[r2SCAN] chlorine grain-boundary diffusion along the CSL Σ5 (310)[001] symmetric tilt boundary in face-centred cubic copper (remark: this method missed its lab check): Cl_Cu–V_Cu pair migration barrier along [001] = 1.09 eV, Cl_Cu–V_Cu pair migration barrier along [1-30] = 1.35 eV, E_m(Cl_i) along [001], interstitial or interstitialcy = 0.61 eV, E_m(Cl_i) along [1-30], interstitial or interstitialcy = 1.05 eV